Calculations on trigonal CaSi2Se2 (P-3m1) with r²SCAN+rVV10 yield a density of 3.45 g/cm³ and a cohesive energy of 4.41 eV/atom. Calculations on Ba3Bi4O12 (P4/mmm) with PBE0 yield a density of 7.75 g/cm³ and an energy above competing phases of 31 meV/atom.